{"formula": "CrNi6As", "sg": "P4/mmm, tetragonal", "xc": "MVS", "remark": "doubtful: the cells may be in different spin or electronic states, so their differences needn't come from the stated change", "net magnetization [μB per atom]": 0.79}
{"formula": "Fe6PtPdNi2", "sg": "P4mm, tetragonal", "xc": "LDA", "net magnetization [μB per atom]": 1.73}
{"formula": "Ti2Cu3", "sg": "P4/nmm, tetragonal", "case": "(001) biaxial strain, ε_∥ = +3.6%, ε_⊥ = 0", "xc": "r²SCAN+D3(BJ)", "net magnetization [μB per atom]": 0.07}
{"formula": "FeSb2O6", "sg": "P-31c, trigonal", "xc": "r²SCAN", "net magnetization [μB per atom]": 0.47}
{"formula": "FePdB2", "sg": "Imma, orthorhombic", "case": "(010)-layered antiferromagnetic order", "xc": "r²SCAN", "net magnetization [μB per atom]": 0.00}
{"formula": "Cr7Se8", "sg": "C2/m, monoclinic", "xc": "v2-sregTM", "net magnetization [μB per atom]": 1.52}
{"formula": "Li2RuBr6", "sg": "R-3, rhombohedral", "xc": "optPBE-vdW", "net magnetization [μB per atom]": 0.22}
{"formula": "TiInF6", "sg": "R-3m, rhombohedral", "xc": "HISS", "net magnetization [μB per atom]": 0.12}